DFT results

Formula  Symmetry  Case  Theory  Result
hafnium zirconate (HfZrO4)  Pc  Pt atom occupying a Hf lattice site (Pt_{Hf}), polar orthorhombic phase, Hf and Zr in alternate (001) planes, charge +1, spin 1/2, about C1 symmetry, nucleus: O with 2 Zr at 2.05 to 2.15 Å and 1 Hf at 2.14 Å, 2.9 Å from the atom with the most spin  PBEsol on HSE06 geometries  isotropic ¹⁷O hyperfine coupling a -2.14 MHz; axial ¹⁷O hyperfine coupling b (A∥ = a + 2b) -2.31 MHz; quadrupole coupling eQVzz/h of ¹⁷O 1.91 MHz; net spin on the atom (in its Voronoi cell) 0.014 electrons
aluminium nitride (AlN)  P6_3mc  ordered substitutional alloy with Si occupying 1/8 of the N sites, wurtzite-type, modeled with an uncharged Al8N7Si cell in space group P3m1  r²SCAN  mean lattice constant a (of the host's cell) 3.205 Å; mean lattice constant c (of the host's cell) 5.199 Å; magnetic moment of Si 0.19 μB